First-principles data

- clean Ru(0001), C atom (in C8H24N4Ta; bonded to 3 H and N; one of 8 alike) of reacted Ta(NMe2)5 (split into C8H24N4Ta (on Ru) and C2H6N (on Ru)), adsorbed at an areal density of 0.99/nm²: r2SCAN on r2SCAN+rVV10 geometries (remark: other products may be lower) Bader charge of C (ground state) 0.30 e, Bader charge of C (with the core hole, counting its charge) -0.83 e, adsorbate's gain of Bader electrons with the core hole (which overstates the charge transfer) 0.69, range of the initial-state C 1s shifts over the like atoms (highest less lowest) 0.49 eV
- α-cristobalite SiO2(101) with 4.9 single silanols per nm², band of the bend of OH bonded to Si (mixed with the motion of the slab's own bonds; Si-O stretch of OH bonded to Si; 8 modes per cell), 1.6 nm² cell: HSE06-D3(BJ) (remark: such values missed their lab check in r2SCAN+rVV10) harmonic wavenumber (intensity-weighted mean) 957 cm-1
- H_i near the a-HfO$_2$/a-InGaZn$_4$O$_7$ interface, 4.7 Å inside a-HfO$_2$ from interface 1, coordinated by 1 O (q = +1) or 3 Hf (q = -1): HSE06 (remark: one site in one model) net spin moment (charge state 0) 1 μB, length of the H atom's shortest bond, to Hf (charge state 0) 2.25 Å, intrinsic atomic orbital (IAO) charge of the H atom (charge state 0) -0.02 e, largest Hirshfeld spin of one atom, on H (charge state 0) 0.28 μB
- RuAl (CsCl-type) (100) plane, Al-terminated, no roughness or adsorbates, slab cell with in-plane area A = 142 Å^2: r2SCAN (remark: not checked against measurements) fraction of reflected electrons that keep their in-plane wavevector 1, fraction of electrons reflected into another band 0.02
- Al(Me-AMD)(C$_2$H$_5$) adsorbed on Al/Rh-terminated RhAl(110), Me-amd: N,N'-dimethylacetamidinate: rev-vdW-DF2 (remark: this method missed its lab check) formation energy (against Al(s), CH4(g), NH3(g) and H2(g)) 2.77 eV
- gas-phase reaction WCl4(NH2)2 → WCl3(NH2)2 + Cl: a collision-limit estimate on r2SCAN-D4//PBE0-D3(BJ) (remark: not checked against measurements) log10 of an upper bound on the high-pressure rate constant in s⁻¹ (200 °C) -8.1, log10 of an upper bound on the high-pressure rate constant in s⁻¹ (300 °C) -3.6, log10 of an upper bound on the high-pressure rate constant in s⁻¹ (400 °C) -0.4
- InGaZnO4 (R3m) with Ca on 6.25% of the Zn sites (7.7×10²⁰ cm⁻³), crystal with Ga and Zn in separate layers, periodic array of neutral dopants, at the undoped r2SCAN lattice, no spin-orbit coupling: LAK on r2SCAN geometries (remark: not checked against measurements) band velocity relative to the undoped band's (corrected for the array's band folding, conduction band, at the level that one electron per dopant would reach) 0.99, spectral weight kept by the unfolded band (conduction band, at the level that one electron per dopant would reach) 99 %, share of the band on Ca (conduction band, at the level that one electron per dopant would reach) 0.2 %, share of the band on the replaced atom before doping (conduction band, at the level that one electron per dopant would reach) 0.5 %
- an isolated pair of neutral S and As atoms, lowest electronic state found, positive if the As end is positive: scalar-relativistic r2SCAN dipole moment (0.5 Å apart) -2.61 D, dipole moment (0.6 Å apart) -1.60 D, dipole moment (0.7 Å apart) -0.08 D, dipole moment (0.8 Å apart) -0.16 D, dipole moment (0.9 Å apart) -0.32 D, dipole moment (1 Å apart) -0.54 D